{"compound": "Na2TlAsSe4", "space_group": "I-42m", "method": "PBEsol", "mean electronic relative permittivity": 6.961, "long-wavelength refractive index (mean over directions)": 2.638}
{"compound": "ordered WZrS3.5Se0.5", "space_group": "P3m1", "method": "GFN1-xTB (tight binding)", "remark": "doubtful: it relaxed to a cell whose proportions differ from the given one's by over 8%", "lowest optical phonon at the zone centre (negative if imaginary) [cm⁻¹]": 14.68}
{"compound": "MoB3", "space_group": "R-3m", "method": "PET-OMat-S (machine-learned potential)", "remark": "without LO-TO splitting", "top optical phonon [cm⁻¹]": 972}
{"compound": "AuInPd", "space_group": "R-3m", "method": "HSE06", "density of states within about 0.2 eV of the Fermi level [states/eV per atom]": 0.309}
{"compound": "CaYSeS", "space_group": "R3m", "method": "HSE06", "energy of formation [eV per atom]": -2.15}
{"compound": "KZn2AlS4", "space_group": "I-42m", "method": "EV93", "mean electron mass [electron masses]": 0.25}
{"compound": "ordered Cs0.2K0.4Rb0.4F", "space_group": "C2/m", "system": "uniaxial ε_[001] = -3%, ε⊥ = 0", "method": "PBEsol", "energy relative to the unstrained cell [meV/atom]": 2.640, "uniaxial stress, positive in tension [GPa]": -1.318}
{"compound": "Mg5ZnTe2SSe3", "space_group": "P1", "method": "OFR2", "energy of formation [eV per atom]": -1.11}
{"compound": "KGaS2", "space_group": "C2/c", "method": "PBEsol", "calculated band gap [eV]": 3.07}
{"compound": "FeLa2TiO6", "space_group": "P21/c", "method": "SevenNet-l3i5 (machine-learned potential)", "shear modulus (Hill average) [GPa]": 46.51, "Young's modulus (Hill average) [GPa]": 125.1, "Poisson's ratio (Hill average)": 0.345, "longitudinal speed of sound in a polycrystal [km/s]": 5.631, "transverse speed of sound in a polycrystal [km/s]": 2.740, "elastic Debye temperature [K]": 391.8}
{"compound": "Pb3Cl3I2Br", "space_group": "R3", "method": "LDA", "volume [Å³ per atom]": 32.8}
{"compound": "Y3Al", "space_group": "Pm-3m", "method": "PBEsol", "lattice constant a [Å]": 4.714, "density [g/cm³]": 4.657, "mean distance to the nearest neighbour [Å]": 3.333}
{"compound": "Pd2In3", "space_group": "P-3m1", "system": "-2.4% axial strain in the [0001] direction", "method": "PBEsol", "density of states within about 0.2 eV of the Fermi level [states/eV per atom]": 0.299, "energy relative to the unstrained cell [meV/atom]": 4.621, "uniaxial stress, positive in tension [GPa]": -2.991}
{"compound": "LiGaSe2", "space_group": "P-4m2", "method": "PBEsol on HSE06 bands+SOC", "electron mobility at 300 K (mean over directions) [cm²/(V s)]": 378.3, "electron mobility at 300 K (in the basal plane) [cm²/(V s)]": 376.6, "electron mobility at 300 K (along c) [cm²/(V s)]": 381.7, "hole mobility at 300 K (mean over directions) [cm²/(V s)]": 40.06, "hole mobility at 300 K (in the basal plane) [cm²/(V s)]": 44.42, "hole mobility at 300 K (along c) [cm²/(V s)]": 31.33}
{"compound": "Cu2ZnSnS4", "space_group": "P-42m", "system": "biaxially strained by -1.2% in the (001) plane", "method": "r2SCAN+D3(BJ)", "calculated smallest direct gap [eV]": 0.320}
{"compound": "rhombohedral BaTiO3", "system": "+1.5% axial strain in the [11-20] direction", "experimental value": "BaTiO3 (perovskite): band gap = 3.2 eV (approximate, undoped)", "method": "PBEsol", "calculated band gap [eV]": 2.21}